DFT results

## Al4La3B12 (P4/mmm, tetragonal)
PBE results
D_calc: 4.38 g/cm3
energy above the lowest-energy combination of other phases: 61 meV atom⁻¹
cohesive energy Ec: 5.79 eV/atom
electronic density of states at the Fermi level N(EF): 0.28 per eV per atom

## MoLaO4 (P-1, triclinic)
r2SCAN results
D_calc: 6.04 g/cm3
energy above the lowest-energy combination of other phases: 62 meV atom⁻¹
cohesive energy Ec: 6.34 eV/atom

## BeMnSrAs2 (P4/nmm, tetragonal)
r2SCAN+rVV10 results
D_calc: 5.04 g/cm3
energy above the lowest-energy combination of other phases: 20 meV atom⁻¹
cohesive energy Ec: 3.90 eV/atom

## CuBa4O5 (P21/m, monoclinic)
r2SCAN results
D_calc: 5.92 g/cm3
cohesive energy Ec: 4.97 eV/atom

## NiVB3 (Cmcm, orthorhombic)
r2SCAN results
D_calc: 6.02 g/cm3
energy above the lowest-energy combination of other phases: -5 meV atom⁻¹
cohesive energy Ec: 6.15 eV/atom
electronic density of states at the Fermi level N(EF): 0.37 per eV per atom

## samarium dititanate (Fd-3m, cubic)
r2SCAN results
D_calc: 6.31 g/cm3
energy above the lowest-energy combination of other phases: 27 meV atom⁻¹

## BaMg2Sb2 (P-3m1)
PBE results
D_calc: 4.34 g/cm3
energy above the lowest-energy combination of other phases: -117 meV atom⁻¹
cohesive energy Ec: 2.84 eV/atom
measured: density = 4.47 g/cm³ (Al2CaSi2 type, X-ray density)

## copper chromate (Cmcm, orthorhombic)
r2SCAN+U results
D_calc: 4.28 g/cm3

## ScYGe2 (Amm2, orthorhombic)
r2SCAN results
D_calc: 5.52 g/cm3
energy above the lowest-energy combination of other phases: 32 meV atom⁻¹
cohesive energy Ec: 4.88 eV/atom
electronic density of states at the Fermi level N(EF): 0.47 per eV per atom

## ordered PdTe0.5Se1.5 (P1, triclinic)
r2SCAN+rVV10 results
D_calc: 6.89 g/cm3
energy above the lowest-energy combination of other phases: 30 meV atom⁻¹
cohesive energy Ec: 3.55 eV/atom

## Al3Rh4Sc (I4/mmm, tetragonal)
r2SCAN results
D_calc: 7.97 g/cm3
cohesive energy Ec: 5.73 eV/atom
electronic density of states at the Fermi level N(EF): 0.228 per eV per atom

## ZnFeSc2 (P4/mmm, tetragonal)
r2SCAN results
D_calc: 4.95 g/cm3
energy above the lowest-energy combination of other phases: 97 meV atom⁻¹
cohesive energy Ec: 3.72 eV/atom
electronic density of states at the Fermi level N(EF): 0.92 per eV per atom

## Zn2TlNaF6 (Pmc21, orthorhombic)
r2SCAN results
D_calc: 6.00 g/cm3
energy above the lowest-energy combination of other phases: 29 meV atom⁻¹
cohesive energy Ec: 3.67 eV/atom

## Cu2LiNaF6 (Pc, monoclinic)
r2SCAN results
D_calc: 3.99 g/cm3
cohesive energy Ec: 3.88 eV/atom

## NiAs-type rhodium monotelluride
r2SCAN+rVV10 results
D_calc: 9.69 g/cm3
cohesive energy Ec: 4.52 eV/atom
electronic density of states at the Fermi level N(EF): 0.57 per eV per atom

## LuCo5 (F-43m)
r2SCAN results
D_calc: 9.96 g/cm3
energy above the lowest-energy combination of other phases: 87 meV atom⁻¹
cohesive energy Ec: 4.70 eV/atom
electronic density of states at the Fermi level N(EF): 0.89 per eV per atom